{"formula": "trigonal Hf5TaGeC3", "sg": "P3m1", "xc": "r²SCAN", "calculated bandgap energy [eV]": 0.00}
{"formula": "tetragonal Ga2Al4P3Sb3", "sg": "P-4m2", "case": "P-4m2 chemical order, 22% hetero-pairs", "xc": "PET-MAD-S 1.6 (machine-learned potential)", "remark": "without LO-TO splitting", "highest Γ-point phonon frequency [1/cm]": 412}
{"formula": "tetragonal ordered Hf0.2Ti0.8W", "sg": "P4/mmm", "xc": "r²SCAN+D3(BJ)+SOC", "DOS within ~0.2 eV of EF [states/eV per atom]": 1.521}
{"formula": "tetragonal Zr2CrAg", "sg": "P4/mmm", "xc": "GGA-PBEsol", "DOS within ~0.2 eV of EF [states/eV per atom]": 1.034, "average Fermi velocity [10⁵ m/s]": 3.037}
{"formula": "tetragonal HfPdCu", "sg": "I4mm", "case": "(110)-plane biaxial strain: -1.5%", "xc": "r²SCAN", "calculated bandgap energy [eV]": 0.00}
{"formula": "triclinic Si3H10Cl2N2O4", "sg": "P-1", "xc": "TASK", "remark": "doubtful", "electron effective mass [mₑ]": 1.45}
{"formula": "trigonal La2Pd6In", "sg": "P-3m1", "xc": "HSE", "GH [GPa]": 32.22, "E_Hill [GPa]": 87.16, "elastic constant C11 [GPa]": 168.8, "elastic constant C12 [GPa]": 72.24, "elastic constant C13 [GPa]": 73.86, "elastic constant C33 [GPa]": 120.5}
{"formula": "monoclinic V2OH2F2", "sg": "C2/c", "xc": "HSE", "remark": "doubtful", "hole effective mass (harmonic mean over directions) [mₑ]": 4.361}
{"formula": "rhombohedral CoAlF6", "sg": "R-3", "xc": "optB88-vdW", "volume per atom [Å3/atom]": 11.0}
{"formula": "C18H16N2O4", "sg": "P-1", "xc": "rVV10", "remark": "doubtful", "electron effective mass [mₑ]": 2.89}
{"formula": "trigonal ZrSnPt3Se10", "sg": "P3m1", "case": "(0001)-plane biaxial strain: -0.8%", "xc": "rVV10", "volume per atom [Å3/atom]": 23.5}
{"formula": "AgSnSb", "sg": "P3m1", "case": "+1% biaxial strain in the (0001) plane, other dimensions held", "xc": "HSE12s", "DOS within ~0.2 eV of EF [states/eV per atom]": 0.363, "average Fermi velocity [10⁵ m/s]": 8.775}
{"formula": "monoclinic Cu2CdSiSe3Te", "sg": "Cm", "case": "under 0.5 GPa", "xc": "HSE", "calculated smallest direct gap [eV]": 1.435}
{"formula": "trigonal TiV3Si2C6", "sg": "P3m1", "xc": "HSE", "remark": "doubtful: it includes the strain energy of another functional's geometry", "enthalpy of formation [eV/atom]": -0.04}
{"formula": "orthorhombic Cr2OSBr2", "sg": "Pmmn", "case": "under 0.5 GPa", "xc": "rVV10", "largest local magnetic moment (spin contribution) [μB]": 2.686}
{"formula": "trigonal CsMgBiBr6", "sg": "P-31c", "xc": "PET-MAD-S 1.6 (machine-learned potential)", "elastic constant C44 [GPa]": 5.48, "Poisson's ratio (Hill)": 0.355, "longitudinal wave speed cL in a polycrystal [km/s]": 2.437, "polycrystalline transverse sound velocity [km/s]": 1.156, "θD from the mean sound velocity [K]": 112.9}
{"formula": "tetragonal Sr2Pd3CuBi4", "sg": "P-4m2", "xc": "LDA+SOC", "remark": "doubtful: it includes the strain energy of another functional's geometry", "enthalpy of formation [eV/atom]": -0.48}
{"formula": "tetragonal ordered HgSe0.5S0.25Te0.25", "sg": "I-42m", "xc": "PET-OMat-S (machine-learned potential)", "GH [GPa]": 13.43, "E_Hill [GPa]": 36.25, "elastic constant C11 [GPa]": 49.93, "elastic constant C12 [GPa]": 35.93, "elastic constant C13 [GPa]": 35.29, "elastic constant C33 [GPa]": 49.30}
{"formula": "tetragonal K2GeCl6", "sg": "I4/m", "xc": "PBEsol+D3", "remark": "doubtful", "volume per atom [Å3/atom]": 25.0}
{"formula": "triclinic C18H12P4", "sg": "P-1", "xc": "HSE06+D3(BJ)", "remark": "doubtful", "hole effective mass (harmonic mean over directions) [mₑ]": 2.188}
{"formula": "monoclinic C20H28Br2O4", "sg": "P2_1/c", "case": "under 2 GPa", "xc": "SCAN+rVV10", "hole effective mass (harmonic mean over directions) [mₑ]": 3.438}
{"formula": "LT-TiPtGe", "case": "shear strain of +2.4% between the [001] and [110] directions", "xc": "LDA", "hole effective mass (harmonic mean over directions) [mₑ]": 0.645}
{"formula": "rhombohedral ordered Sr0.5Ca0.5O", "sg": "R-3m", "case": "(0001)-plane biaxial strain: +2%", "xc": "r²SCAN", "hole effective mass (harmonic mean over directions) [mₑ]": 0.941, "ΔE vs. the undeformed cell [meV/atom]": 7.450, "average in-plane stress (tensile positive) [GPa]": 3.949}
{"formula": "Co3PtAl4", "sg": "Im-3m", "xc": "MACE-MPA-0 (machine-learned potential)", "volume per atom [Å3/atom]": 12.4}
{"formula": "tetragonal Ga5SiTe4", "sg": "I4/m", "xc": "PET-OMat-S (machine-learned potential)", "bulk modulus K [GPa]": 24}
{"formula": "cubic Cu3In", "sg": "Fm-3m", "xc": "mBEEF", "enthalpy of formation [eV/atom]": 0.00}
{"formula": "hexagonal V4ZnC2As", "sg": "P-6m2", "xc": "r²SCAN", "elastic constant C33 [GPa]": 291.3, "elastic constant C44 [GPa]": 136.1, "Poisson's ratio (Hill)": 0.228, "longitudinal wave speed cL in a polycrystal [km/s]": 7.289, "polycrystalline transverse sound velocity [km/s]": 4.326, "θD from the mean sound velocity [K]": 625.9}
{"formula": "monoclinic Ti2NbAl9", "sg": "C2/m", "case": "(001)-plane biaxial strain: +3%", "xc": "TPSS", "DOS within ~0.4 eV of EF [states/eV per atom]": 0.349}
{"formula": "MgZn6S6Se", "sg": "R3m", "xc": "HSE", "calculated smallest direct gap [eV]": 2.798}
{"formula": "trigonal EuLaPd2As2", "sg": "P-3m1", "xc": "LDA", "total magnetic moment per atom [μB per atom]": 1.11}
{"formula": "orthorhombic LaLu5IrTe2", "sg": "Amm2", "xc": "MS-PBEl", "remark": "doubtful: it includes the strain energy of another functional's geometry", "enthalpy of formation [eV/atom]": -0.77}
{"formula": "ZnGa2S2TeSe", "sg": "P1", "xc": "PET-MAD-S 1.6 (machine-learned potential)", "volume per atom [Å3/atom]": 24.2}